Calculated properties

When the gas-phase reaction ZnH(OEt) → ZnH2 + MeCHO is calculated with PBE0-D3(BJ), the size of the imaginary frequency along the reaction coordinate at the transition state is 563 cm^-1, the C···H separation in the TS structure for the bond undergoing scission is 1.725 angstrom, the Zn···O separation in the TS structure for the bond undergoing scission is 2.048 angstrom and the r‡(Zn···H), forming is 1.635 angstrom.
When the etch step (*N)SiF3 + H2O(g) → *NH + SiF3(OH)(g) (H2O breaking the last Si-N back bond; once the site has reacted with 2 HF; the site also has a dative bond to *NH2) on NH2/NH-terminated a-Si3N4 (4.3 NH2 nm⁻², 4.3 NH nm⁻²) (Si site with initial bond lengths Si–F 1.61, 1.61 and 1.63 Å, Si–N 1.73 and 2.15 Å, cleavage of the 1.73 Å bond, 1.16 nm² surface cell) is calculated with transition-state theory on HSE06-D3(BJ)//r2SCAN+rVV10 with a CCSD(T) cluster correction (remark: r2SCAN+rVV10 missed its lab check on barriers; its edge-sharing tetrahedra may be unusually reactive; one patch of a glass that a learned potential made; one site of one small amorphous model; the surface is metastable, as it has a lower form), the log base 10 of the number of barrier crossings per second per open site from the gas at 25 °C and 1 Torr is -14.4, the log base 10 of the number of barrier crossings per second per open site from the gas at 250 °C and 1 Torr is -7.7, the log base 10 of the number of barrier crossings per second per open site from the gas at 600 °C and 1 Torr is -4.0, the log base 10 of the per-second reaction rate constant of the adsorbed species at 25 °C is -10.1, the log base 10 of the per-second reaction rate constant of the adsorbed species at 250 °C is -1.1 and the log base 10 of the per-second reaction rate constant of the adsorbed species at 600 °C is 3.6.
When gaseous WMe3⁻ (triplet, anion of: trimethyltungsten) is calculated with B2GP-PLYP-D3(BJ)//ωB97X-D3(BJ) (remark: the singlet is spin-contaminated, so the true gap is probably about twice this), the relative electronic energy of the singlet (triplet = 0) is 0.35 eV.
When a Fe-for-Hf substitution (FeHf) in monoclinic hafnia (charge -1, spin 5/2, about C1 symmetry, nucleus: O with 2 Hf at 2.02 to 2.03 Å and 1 Fe at 2.06 Å, 2.06 Å from the atom with the most spin) is calculated with r2SCAN on HSE06 geometries, the ¹⁷O quadrupolar coupling constant C_Q is -1.14 MHz and the spin density integrated over the atom's Voronoi cell is 0.133 electrons.